* Bi2S3, free-standing 2D crystal, two layers, parallel, S over a deeper S: HSE06@PBE calculated VBM–CBM gap 1.4 eV